Computed values

NiN4H6O4 (C2/m), at 2 GPa by GAM => onset of strong absorption (10 per μm) 2.324 eV, reflectance at 589 nm 19.47 %, refractive index at 589 nm 2.558, extinction coefficient at 589 nm 0.216, refractive index at 193 nm 1.447, extinction coefficient at 193 nm 0.246
TiSeS$_{4}$ (No. 10), (100) biaxial strain, ε$_{∥}$ = -3.6%, ε$_{⊥}$ = 0 by r2SCAN+D3(BJ) => onset of strong absorption (10 per μm) 1.130 eV, reflectance at 589 nm 36.99 %, refractive index at 589 nm 3.111, extinction coefficient at 589 nm 1.688, refractive index at 193 nm 0.959, extinction coefficient at 193 nm 2.196
silver tin fluoride (Ag$_{3}$SnF$_{7}$) (No. 160) by BEEF-vdW => onset of strong absorption (10 per μm) 3.665 eV, reflectance at 589 nm 9.236 %, refractive index at 589 nm 1.862, extinction coefficient at 589 nm 0.119, refractive index at 193 nm 1.767, extinction coefficient at 193 nm 0.369
RbScGaF7 (Amm2) by DFT-PBEsol => onset of strong absorption (10 per μm) 6.347 eV, reflectance at 589 nm 5.407 %, refractive index at 589 nm 1.606, extinction coefficient at 589 nm 0.000, refractive index at 193 nm 1.938, extinction coefficient at 193 nm 0.168
magnesium lanthanum tantalum oxide (Mg$_{2}$LaTaO$_{6}$) (No. 148), P = 5 GPa by DD-RSH-CAM => onset of strong absorption (10 per μm) 7.274 eV, reflectance at 589 nm 9.275 %, refractive index at 589 nm 1.876, extinction coefficient at 589 nm 0.000, refractive index at 193 nm 2.273, extinction coefficient at 193 nm 0.000
thallium tungsten oxide (Tl$_{6}$WO$_{12}$) (No. 148), under +6.75% shear between [11$\bar{2}$0] and [0001] by hybrid DFT (HSE06) => onset of strong absorption (10 per μm) 2.958 eV, reflectance at 589 nm 21.69 %, refractive index at 589 nm 2.735, extinction coefficient at 589 nm 0.140, refractive index at 193 nm 1.719, extinction coefficient at 193 nm 1.329
wadsleyite (magnesium orthosilicate) (No. 74), P = 10 GPa by hybrid DFT (HSE06) => onset of strong absorption (10 per μm) 8.547 eV, reflectance at 589 nm 5.725 %, refractive index at 589 nm 1.629, extinction coefficient at 589 nm 0.000, refractive index at 193 nm 1.761, extinction coefficient at 193 nm 0.000; vs measured: Mg2SiO4 (beta, Imma) at ambient pressure: refractive index = 1.702 (mean index of birefringent phase)
aluminum bismuth selenide (AlBiSe) (No. 62), cell parameters taken from AlBiTe by DFT-PBEsol (remark: doubtful: it relaxed to a cell whose proportions differ from the given one's by over 8%) => onset of strong absorption (10 per μm) 1.358 eV, reflectance at 589 nm 39.88 %, refractive index at 589 nm 4.154, extinction coefficient at 589 nm 1.036, refractive index at 193 nm 1.234, extinction coefficient at 193 nm 1.977
C6H12N2O4 (P-1) by rMGGAC => onset of strong absorption (10 per μm) 4.270 eV, reflectance at 589 nm 6.475 %, refractive index at 589 nm 1.683, extinction coefficient at 589 nm 0.000, refractive index at 193 nm 1.625, extinction coefficient at 193 nm 0.005
LuAlB2O6 (R-3), +1.6% biaxial strain in the (0001) plane by hybrid DFT (HSE06) => onset of strong absorption (10 per μm) 8.079 eV, reflectance at 589 nm 7.013 %, refractive index at 589 nm 1.720, extinction coefficient at 589 nm 0.000, refractive index at 193 nm 1.903, extinction coefficient at 193 nm 0.000
Se (P-1), at 1 GPa by rev-vdW-DF2 => onset of strong absorption (10 per μm) 1.294 eV, reflectance at 589 nm 39.74 %, refractive index at 589 nm 3.600, extinction coefficient at 589 nm 1.653, refractive index at 193 nm 1.781, extinction coefficient at 193 nm 1.287; vs measured: Se (red amorphous) at ambient pressure: refractive index = 2.92
ZnN$_{4}$H$_{8}$Cl$_{2}$ (No. 12) by DD-r2SCANH => onset of strong absorption (10 per μm) 8.788 eV, reflectance at 589 nm 5.849 %, refractive index at 589 nm 1.638, extinction coefficient at 589 nm 0.000, refractive index at 193 nm 1.781, extinction coefficient at 193 nm 0.000